Crystal; Space group; Method; Result
Hf3NiPt2Sn3; Imm2; r²SCAN; "density 12.08 g/cm³; energy above competing phases 14 meV/atom; cohesive energy 5.92 eV/atom"
Hf4N5Na; R-3m; r²SCAN; "density 11.00 g/cm³; energy above competing phases 22 meV/atom; cohesive energy 6.79 eV/atom; states at Fermi level 0.13 per eV per atom"
Nb7S16Zn; P2/c; r2SCAN+rVV10; "density 4.29 g/cm³; cohesive energy 5.16 eV/atom"
Li2BaMg6Ti6O20; R-3; r2SCAN+U; "density 3.96 g/cm³; energy above competing phases 64 meV/atom"
C2In2TaV2; P-3m1; PBEsol; "density 9.09 g/cm³; energy above competing phases 20 meV/atom; states at Fermi level 0.53 per eV per atom"
I2TeZr2; Cm; rev-vdW-DF2; "density 6.49 g/cm³; energy above competing phases 18 meV/atom; states at Fermi level 0.33 per eV per atom"
Nb4Se8Tl5; R3m; r2SCAN+rVV10; "density 7.88 g/cm³; energy above competing phases 45 meV/atom; cohesive energy 4.33 eV/atom; states at Fermi level 0.39 per eV per atom"
Cu3K3Nb2O2Te6; I213; r²SCAN; "density 4.41 g/cm³; energy above competing phases 65 meV/atom; cohesive energy 3.92 eV/atom"
Si4V; C222; r²SCAN; "density 3.67 g/cm³; energy above competing phases 343 meV/atom; cohesive energy 4.60 eV/atom; states at Fermi level 0.41 per eV per atom"
LaRu2Si; Cmcm; r2SCAN+rVV10; "density 8.13 g/cm³; energy above competing phases 23 meV/atom; cohesive energy 6.21 eV/atom; states at Fermi level 0.56 per eV per atom"
AgCsHfTe3; Cmcm; r2SCAN+rVV10; "density 6.75 g/cm³; energy above competing phases 39 meV/atom; cohesive energy 3.91 eV/atom"
Al13NaTe20Zn; P1; r²SCAN; "density 4.35 g/cm³; energy above competing phases 8 meV/atom; cohesive energy 3.29 eV/atom"